Calculated properties

We ran AM05 on 1T-TiSe2 in P-3m1, No. 164 and found that its bulk modulus is 19 GPa.